DFT results

Within BEEF-vdW, Ru6RhAl7 intermetallic in P4/mmm is found to have an electronic density of states near the Fermi level (within about 0.4 eV) of 0.692 states/eV per atom.
Within PBEsol, Pb substituting for Mg in MgAg2Zn in Fm-3m (1 in 8) is found to have an electronic density of states near the Fermi level (within about 0.4 eV) of 0.259 states/eV per atom.
Within r2SCAN, a nickel atom occupying a ruthenium lattice site (Ni_Ru) in RuCo6 intermetallic in R-3m (with 14.3% nickel) is found to have an electronic density of states near the Fermi level (within about 0.4 eV) of 0.820 states/eV per atom, a spin polarisation of the electronic states near the Fermi level of -49.39 %, a total magnetic moment per cell of 84.13 μ_B and a largest atomic spin magnetic moment of 2.017 μ_B.
Within PBEsol, a neutral titanium antisite on the tantalum site (Ti_Ta) in TiTa2NbMo4 intermetallic in R-3m (cell size N_atoms = 32) is found to have an electronic density of states near the Fermi level (within about 0.4 eV) of 1.025 states/eV per atom.